Calculated properties

* Cd3Zn2S3Te2 (Cm, #8), (010) facet, 6.3 Å slab: PBEsol computed Eg (direct) 1.792 eV
* ZrCoNiIn (F-43m): HSE06 magnetization M 0.50 μB/atom